Calculated properties

## monoclinic SnGeSeTe in Cc, No. 9, substitutional In impurity at the Sn site (InSn), 1 in every 8 substituted
optPBE-vdW results
calculated gap between filled and empty levels: 0.000 eV

## SnSi3Ge4 in Fmm2, neutral Sn vacancy, 32-atom cell
SCAN results
calculated gap between filled and empty levels: 0.000 eV

## trigonal Cd5MgS5Se in P3m1, No. 156, substitutional Sb impurity at the Se site (SbSe), 1 in every 4 substituted
HSE06 results
calculated gap between filled and empty levels: 0.000 eV

## In8PAs7 in Cm, S substituting for As (site 4 of 7), 1 in 21
r2SCAN results
calculated gap between filled and empty levels: 0.000 eV

## tetragonal BiZnSrF in P4/nmm, No. 129, substitutional Te impurity at the Bi site (TeBi), 1 in every 8 substituted
r2SCAN+rVV10+SOC results
calculated gap between filled and empty levels: 0.000 eV

## monoclinic Co2AsO4Cl in P2_1/m, No. 11
PBEsol results
calculated gap between filled and empty levels: 0.156 eV

## trigonal SnGeSSe3 in P3m1, No. 156
r2SCAN+rVV10 results
calculated gap between filled and empty levels: 0.143 eV

## tetragonal GaInAsSb in P-4m2, No. 115, substitutional P impurity at the As site (PAs) (next to 4 Ga), 1 in every 8 substituted
r2SCAN results
calculated gap between filled and empty levels: 0.000 eV

## ZnV2O4 in R3m, neutral V-on-Zn antisite (6-fold site), 28-atom cell
r2SCAN50 results
calculated gap between filled and empty levels: 3.968 eV
net spin moment of the cell: 19 μB
largest spin moment on one atom: 2.325 μB

## rhombohedral Sb2Te3 in R-3m
rev-vdW-DF2 results
calculated gap between filled and empty levels: 0.051 eV

## mcbirneyite (V2Cu3O8), substitutional Mo impurity at the vanadium site (Mo_V), 1 in every 4 substituted
PBEsol0 results
calculated gap between filled and empty levels: 1.142 eV
net spin moment of the cell: 5 μB
largest spin moment on one atom: 0.765 μB

## monoclinic WMnCa2O6 in P2_1/c, No. 14, neutral O-site vacancy (VO) (next to 1 Ca, 1 Mn and 1 W), 40-atom simulation cell
PBEsol results
remark: not the ground state
calculated gap between filled and empty levels: 0.000 eV

## monoclinic ordered Si0.5Ge0.5 in P2_1/m, No. 11, substitutional As impurity at the Ge site (AsGe) (next to 1 Ge and 3 Si), x_As = 25%
GFN1-xTB (tight binding) results
calculated gap between filled and empty levels: 0.000 eV

## tetragonal double perovskite WZnSr2O6, substitutional Sc impurity at the Sr site (ScSr), 1 in every 6 substituted
HISS results
calculated gap between filled and empty levels: 0.000 eV
net spin moment of the cell: 1 μB
largest spin moment on one atom: 0.240 μB

## trigonal MoW2S5Te in P3m1, No. 156, neutral S-site vacancy (VS) (site 3 of 5), 36-atom simulation cell
HSE06+D3(BJ) results
calculated gap between filled and empty levels: 0.150 eV
net spin moment of the cell: 0.000 μB
largest spin moment on one atom: 0.000 μB

## rhombohedral MoWSSe3 in R3m, No. 160, neutral W-site vacancy (VW), 24-atom simulation cell
HSE06+D3(BJ) results
remark: doubtful: the moment doesn't fit the electron count, so bands are partly filled on this k-mesh
calculated gap between filled and empty levels: 0.000 eV
net spin moment of the cell: 1.5 μB
largest spin moment on one atom: 0.132 μB